DFT results

Compound & Space group & System & Functional & Remark & Result \\
\hline
NH$_{2}$* decomposition into NH* and H* on rhodium (111) precovered with 6.0 NH nm⁻² & - & A = 1.01 nm² & optB88-vdW//rev-vdW-DF2 & not checked against measurements & ΔE$_{rxn}$ (species adsorbed separately) 0.13 eV \\
wurtzite AlN & - & nitrogen-site antimony (SbN), ground-state structure at each charge state q & HSE06 & it may have changed its form; not checked against measurements & change in defect formation energy at -2% biaxial strain in the (001) plane for charge state +2, with the Fermi level at the VBM 451 meV \\
a-SiC:H (42 at.% H, Si$_{40}$C$_{44}$H$_{60}$) & - & reaction Si-Si + HF → Si-F + H-Si of one molecule with one Si-Si bond, averaged over 3 representative bonds & PBE0-D3(BJ) on r²SCAN+rVV10 geometries & barely checked against measurements; the glass is a bond-switching model; probably about 0.2 eV too low, to judge by coupled cluster on molecules; many such bonds gave no path; at some sites the attacked bond doesn't fully break & relative TS energy ΔE$_{TS}$ (w.r.t. the gas-phase reactant and guest-free glass) 1.80 eV; reaction barrier measured from the molecule's most stable state beside the bond 2.14 eV \\
polar orthorhombic (Pca21) HfO2 with Mn on 9.38% of the cation sites and compensating vacancies on 4.69% of the O sites & - & stress-free, one quasi-random Hf29Mn3O61 cell & HSE06 & not checked against measurements; the polar phase is strongly distorted & cell parameter a 5.194 Å; unit-cell parameter b 5.058 Å; cell length c 5.082 Å \\
Ni1 P2 Zr2 & P6$_{3}$/mmc & cell and coordinates from the r²SCAN meta-GGA & HSE06 & - & resistivity–mean free path product for transport along a, constant-λ approximation 42.8 ×10⁻¹⁶ Ω m²; ρ₀λ product along c (constant mean free path approximation) 43.6 ×10⁻¹⁶ Ω m²; product of bulk resistivity and electron mean free path ρ$_{0λ}$ (constant λ, conductivity averaged over directions) 43.1 ×10⁻¹⁶ Ω m² \\
H$_{2}$O* + I* -> HI* + OH* step on the Ru/Si-terminated CsCl-type RuSi(110) slab & - & - & optB88-vdW//rev-vdW-DF2 & the same calculation in rev-vdW-DF2 missed its lab check & activation energy relative to the separately adsorbed reactants 0.94 eV \\
α-cristobalite SiO2(101) with 4.9 single silanols per nm² & - & band of the Hf-O stretch of O bonded to C and Hf (2 modes per cell) at the reacting site after the step O-H* + Hf(OMe)4 → O-Hf(OMe)3* + MeOH, 1.6 nm² cell & r²SCAN+rVV10 & not checked against measurements; the product may have lower forms; less sure, as it couples to atoms that were held & surface-normal component of the infrared intensity per cell 28 km/mol \\
Cr_Hf defect in a free-standing 1T-HfS$_{2}$ monolayer & - & - & HSE06 & such values missed their lab check & (+/-) CTL above the VBM 0.27 eV; (+/-) CTL below the CBM 1.91 eV; ε(+1/-1) vs. vacuum -6.79 eV \\
the gas-phase dissociation SnH(OMe)2 → SnH(OMe) + OCH3 & - & - & PBE0-D3(BJ)//ωB97X-D3(BJ) & not checked against measurements & bond strength (BDE, 0 K) 1.68 eV \\
the gas-phase reaction GeMe3(tBu) → GeHMe3 + Me2C=CH2 & - & - & ωB97M(2)//PBE0-D3(BJ) & not checked against measurements & ΔH$_{rxn}$ at 298 K 98.9 kJ/mol \\
Y vacancy on Al/Y-terminated D019 Al3Y(0001) & - & unreconstructed & r2SCAN & not checked against measurements; its lowest form is Al vacancy plus Al on Y's site; this ideal face wouldn't be stable in equilibrium & effective formation energy with chemical potentials set by the stoichiometric bulk crystal at 300 °C 0.75 eV \\
W_2 on F-terminated TiN(111), F filling every site of the next N layer & - & minimum-energy configuration found, non-reacted with the surface & RPBE & the same calculation in r2SCAN+rVV10 missed its lab check; rests on an intact structure that is metastable against reacting with the surface; a cluster changed between flat and heaped in this method; an idealized termination; the flat form isn't level & energy per atom to break the cluster up completely into isolated adatoms on the surface 2.21 eV; energy to remove one atom from the cluster as an isolated adatom 4.41 eV; per-atom energy with the bulk metal as zero 5.42 eV; binding energy per atom relative to free atoms (positive = bound) 2.24 eV \\
the gas-phase ion-pair formation e⁻ + PH(NMe2) → PH⁻ + NMe2⁺ + e⁻ & - & - & CCSD(T)//ωB97X-D3(BJ) & not checked against measurements; a ground state's spin is unsure; the ion is taken intact, though it has a lower isomer & 0 K thermochemical threshold energy 10.88 eV \\
gas-phase dissociative electron attachment e⁻ + InH(OEt) → InH + OEt⁻ & - & - & ωB97M-V//ωB97X-D3(BJ) & not checked against measurements & 0 K thermochemical threshold energy 0.21 eV \\
Ge (Fd-3m) with Si on 0.781% of the Ge sites (3.4×10²⁰ cm⁻³) & - & periodic array of neutral dopants, at the undoped r2SCAN lattice, no spin-orbit coupling, conduction band edge taken at L & TASK on r²SCAN geometries & the same calculation in HSE06 missed its lab check; other states lie between the host-like edges; the band edge that is followed isn't the host's outermost in this method & computed change in the gap between the host-like VBM and CBM on doping 0.006 eV \\
the gas-phase dissociative ionization e⁻ + Ta(NEtMe)2 → Ta(NEtMe)⁺ (rearranged) + NEtMe + 2 e⁻ & - & - & B2GP-PLYP-D3(BJ)//ωB97X-D3(BJ) & not checked against measurements; a ground state's spin is unsure & 0 K thermochemical threshold energy 10.52 eV \\